DFT results

1. La₁₁Co₅In [C2/m]: DFT-r2SCAN mean atoms-in-molecules (AIM) basin volume for La 28.7 Å3, mean atoms-in-molecules (AIM) basin volume for Co 25.4 Å3, mean atoms-in-molecules (AIM) basin volume for In 44.9 Å3